formula & symmetry & functional & remark & result \\
\hline
Ca₂S₃Sn & P3̄m1 & PET-MAD-S 1.6 (machine-learned potential) & - & second-order elastic constant C44 46.87 GPa; ν_VRH 0.241; longitudinal sound speed in the polycrystalline material 5.617 km s⁻¹; isotropic aggregate VS 3.282 km s⁻¹; Debye temperature from elastic constants 376.0 K \\
Al₃Bi₃In₄P₄ & R3m & GGA-PBEsol & - & second-order elastic constant C44 19.38 GPa; ν_VRH 0.314; longitudinal sound speed in the polycrystalline material 3.908 km s⁻¹; isotropic aggregate VS 2.037 km s⁻¹; Debye temperature from elastic constants 223.6 K \\
YAu2Zn3 & P6/mmm & SevenNet-l3i5 (machine-learned potential) & - & second-order elastic constant C44 22.28 GPa; ν_VRH 0.378; longitudinal sound speed in the polycrystalline material 3.646 km s⁻¹; isotropic aggregate VS 1.617 km s⁻¹; Debye temperature from elastic constants 204.6 K \\
MgNb₂Si₂ & P4/mbm & PET-OMat-S (machine-learned potential) & - & second-order elastic constant C44 111.5 GPa; ν_VRH 0.245; longitudinal sound speed in the polycrystalline material 6.938 km s⁻¹; isotropic aggregate VS 4.034 km s⁻¹; Debye temperature from elastic constants 526.5 K \\
B2 MgLa & Pm-3m & GGA-PBEsol & - & second-order elastic constant C44 39.23 GPa; ν_VRH 0.254; longitudinal sound speed in the polycrystalline material 3.817 km s⁻¹; isotropic aggregate VS 2.193 km s⁻¹; Debye temperature from elastic constants 233.9 K \\
ordered CdSn₀.₅Si₀.₅P₂ & I4̄ & PET-OMat-S (machine-learned potential) & - & second-order elastic constant C44 45.79 GPa; ν_VRH 0.277; longitudinal sound speed in the polycrystalline material 4.983 km s⁻¹; isotropic aggregate VS 2.770 km s⁻¹; Debye temperature from elastic constants 318.9 K \\
SrCaAu2P2 & P-3m1 & GGA-PBEsol & - & second-order elastic constant C44 33.11 GPa; ν_VRH 0.264; longitudinal sound speed in the polycrystalline material 4.182 km s⁻¹; isotropic aggregate VS 2.368 km s⁻¹; Debye temperature from elastic constants 282.8 K \\
MoP₂V & P3̄m1 & MACE-MPA-0 (machine-learned potential) & - & second-order elastic constant C44 227.4 GPa; ν_VRH 0.224; longitudinal sound speed in the polycrystalline material 8.297 km s⁻¹; isotropic aggregate VS 4.949 km s⁻¹; Debye temperature from elastic constants 681.6 K \\
CsBiSTe & R3m & SevenNet-l3i5 (machine-learned potential) & - & second-order elastic constant C44 12.29 GPa; ν_VRH 0.320; longitudinal sound speed in the polycrystalline material 2.644 km s⁻¹; isotropic aggregate VS 1.360 km s⁻¹; Debye temperature from elastic constants 136.5 K \\
Pb₃Si₂Sn₃ & P3m1 & MACE-MPA-0 (machine-learned potential) & - & second-order elastic constant C44 5.64 GPa; ν_VRH 0.381; longitudinal sound speed in the polycrystalline material 2.610 km s⁻¹; isotropic aggregate VS 1.146 km s⁻¹; Debye temperature from elastic constants 119.0 K \\
As₄Ba₃Cd₂Cu₂ & P3̄m1 & MACE-MPA-0 (machine-learned potential) & - & second-order elastic constant C44 27.00 GPa; ν_VRH 0.265; longitudinal sound speed in the polycrystalline material 3.786 km s⁻¹; isotropic aggregate VS 2.140 km s⁻¹; Debye temperature from elastic constants 236.4 K \\
CuTiZr₂ & P4₂/mmc & PET-MAD-S 1.6 (machine-learned potential) & - & second-order elastic constant C44 37.53 GPa; ν_VRH 0.311; longitudinal sound speed in the polycrystalline material 5.008 km s⁻¹; isotropic aggregate VS 2.622 km s⁻¹; Debye temperature from elastic constants 330.0 K \\
HfRuSi₂V & I4̄m2 & r²SCAN & doubtful & second-order elastic constant C44 83.95 GPa; ν_VRH 0.400; longitudinal sound speed in the polycrystalline material 5.290 km s⁻¹; isotropic aggregate VS 2.159 km s⁻¹; Debye temperature from elastic constants 292.6 K \\
C₃Mo₂TiV₃ & P3m1 & MACE-MPA-0 (machine-learned potential) & - & second-order elastic constant C44 56.77 GPa; ν_VRH 0.338; longitudinal sound speed in the polycrystalline material 7.440 km s⁻¹; isotropic aggregate VS 3.677 km s⁻¹; Debye temperature from elastic constants 539.1 K \\
Bi3InSe3Te3 & R3m & PET-MAD-S 1.6+D3(BJ) (machine-learned potential) & - & second-order elastic constant C44 7.92 GPa; ν_VRH 0.394 \\
Ir₃Ni & Pm3̄m & GGA-PBEsol & - & second-order elastic constant C44 203.7 GPa; maximum atom-resolved spin moment 0.634 μB; ν_VRH 0.282; longitudinal sound speed in the polycrystalline material 5.354 km s⁻¹; isotropic aggregate VS 2.948 km s⁻¹; Debye temperature from elastic constants 412.6 K \\
ordered Cd₀.₂₅Zn₀.₇₅O & R3̄m & MACE-MPA-0+D3(BJ) (machine-learned potential) & - & second-order elastic constant C44 59.38 GPa; ν_VRH 0.344; longitudinal sound speed in the polycrystalline material 5.923 km s⁻¹; isotropic aggregate VS 2.887 km s⁻¹; Debye temperature from elastic constants 438.1 K \\
Ca₆S₆Se₂Zr & Fm3̄m & GGA-PBEsol & - & second-order elastic constant C44 27.67 GPa; ν_VRH 0.229; longitudinal sound speed in the polycrystalline material 5.597 km s⁻¹; isotropic aggregate VS 3.319 km s⁻¹; Debye temperature from elastic constants 378.1 K \\
Ta4SiC2As & P-6m2 & PET-OMat-S (machine-learned potential) & - & second-order elastic constant C44 162.9 GPa; ν_VRH 0.267; longitudinal sound speed in the polycrystalline material 5.386 km s⁻¹; isotropic aggregate VS 3.038 km s⁻¹; Debye temperature from elastic constants 416.0 K \\
ordered HgS₀.₂₅Se₀.₂₅Te₀.₅ & I4̄2m & GGA-PBEsol & - & second-order elastic constant C44 16.56 GPa; ν_VRH 0.375; longitudinal sound speed in the polycrystalline material 2.871 km s⁻¹; isotropic aggregate VS 1.285 km s⁻¹; Debye temperature from elastic constants 137.9 K \\
BaCuP & P6̄m2 & LDA & - & second-order elastic constant C44 38.62 GPa; ν_VRH 0.255; longitudinal sound speed in the polycrystalline material 4.681 km s⁻¹; isotropic aggregate VS 2.686 km s⁻¹; Debye temperature from elastic constants 317.6 K \\
ZrCdIn2 & P4/mmm & MACE-MPA-0 (machine-learned potential) & - & second-order elastic constant C44 51.37 GPa; ν_VRH 0.281; longitudinal sound speed in the polycrystalline material 4.057 km s⁻¹; isotropic aggregate VS 2.238 km s⁻¹; Debye temperature from elastic constants 264.8 K \\
In₂Ir & I4/mcm & PET-OMat-S (machine-learned potential) & - & second-order elastic constant C44 39.10 GPa; ν_VRH 0.296; longitudinal sound speed in the polycrystalline material 3.570 km s⁻¹; isotropic aggregate VS 1.920 km s⁻¹; Debye temperature from elastic constants 231.7 K \\
SnNb2GaSb2 & P-4m2 & PET-OMat-S (machine-learned potential) & - & second-order elastic constant C44 71.02 GPa; ν_VRH 0.262; longitudinal sound speed in the polycrystalline material 4.809 km s⁻¹; isotropic aggregate VS 2.732 km s⁻¹; Debye temperature from elastic constants 329.0 K \\